Computed values

MACE-MPA-0+D3(BJ) (machine-learned potential) run on ilmenite cadmium metastannate [#148], (11-20) slab, 8.2 Å thick film finished: E_surf = 1.36 J/m^2